[SevenNet-0+D3(BJ) (machine-learned potential)] Ag2AlInSeS3 (P1, no. 1): bulk elastic modulus = 57 GPa
[MGGAC] Nb3WO6 (R3, no. 146): N(E) within ~0.4 eV of EF = 0.617 states/eV per atom
[rVV10] Br4ICl3 (Imm2): CBM effective mass = 1.39 m₀
[HSE] BS (R3m): calculated lowest direct bandgap = 4.215 eV
[EAM (force field)] TaAuCu (P-6m2, no. 187): bulk elastic modulus = 140 GPa
[PET-OMAD-S (machine-learned potential)] Al3PAs2 (P3m1, no. 156), pressure: 3 GPa: mean κ_lat (T = 300 K) = 40.78 W/(m·K), basal-plane (⊥ c) lattice thermal conductivity at T = 300 K = 44.61 W/(m·K), κL along the c axis at 300 K = 33.12 W/(m·K), average lattice thermal conductivity of the isotopically pure crystal at 300 K = 40.78 W/(m·K)
[r²SCAN] Mg2GeO4 (P-3m1): CBM effective mass = 0.40 m₀
[DFT-LDA] TiPt2Se4Te2 (P-3m1) (remark: doubtful: it includes the strain energy of another functional's geometry): ΔHf = -0.60 eV/atom
[GGA-PBEsol] In3GaB2Sb6 (P3m1, no. 156): volume per atom = 27.7 Å^3/atom
[HSE] CrCuTe4 (P2/m, no. 10), +3% biaxial strain in (100), no Poisson relaxation: net magnetic moment μ = 0.51 μB/atom
[PET-MAD-S 1.6 (machine-learned potential)] LiTaIrAl (F-43m, no. 216): ΔHf = -0.65 eV/atom
[DFT-LDA] ScGaAl2N4 (P4mm, no. 99): reciprocal of the direction-averaged inverse hole effective mass = 0.301 m₀
[GGA-PBEsol] BeHgZnS3 (Imm2, no. 44), biaxial ε∥ = +1.5%, (100) plane: lowest Γ-point phonon frequency excluding acoustic modes (imaginary reported as negative) = 38.79 cm-1
[HSEsol] AgZrRuRh (F-43m, no. 216): calculated E_gap = 0.00 eV
[PET-MAD-S 1.6 (machine-learned potential)] Ag4Si (Im-3m, no. 229) (remark: without LO-TO splitting): top zone-centre optical mode = 325 cm-1
[Tersoff (force field)] ordered Ge0.3Si0.7 (R3m, no. 160): elastic stiffness c44 = 47.82 GPa, ν_VRH = 0.251, Vickers hardness (empirical model) = 8.196 GPa, longitudinal sound speed in the polycrystalline material = 7.014 km s⁻¹, aggregate shear-wave velocity VS = 4.047 km s⁻¹, Debye characteristic temperature from elastic data = 486.7 K
[GGA-PBEsol] SrTi2Pt2 (I4/mmm, no. 139) (remark: without LO-TO splitting): top zone-centre optical mode = 286 cm-1
[PET-OMAD-S (machine-learned potential)] shandite-type Ni3In2Se2 (remark: without LO-TO splitting): top zone-centre optical mode = 334 cm-1
[GGA-PBEsol] CaMg3Ta2N6 (P1): volume per atom = 13.9 Å^3/atom
[AM05] Ba2Sr2Cu (P4/mmm, no. 123): N(E) within ~0.2 eV of EF = 0.951 states/eV per atom
[HSE] ZnGaN2 (P-4m2): volume per atom = 11.7 Å^3/atom
[DFT-LDA] MoPt2 (I4/mmm), on the lattice of TaPt2 (remark: doubtful: the average over energy may be far from the value at the Fermi level itself, and can even change the other way): N(E) within ~0.2 eV of EF = 0.848 states/eV per atom
[DFT-LDA] NaLaRuH6 (F-43m, no. 216) (remark: doubtful: it includes the strain energy of another functional's geometry): ΔHf = -0.64 eV/atom
[CAM-B3LYP] Ag2Al2Se2TeS (P1): calculated E_gap = 4.97 eV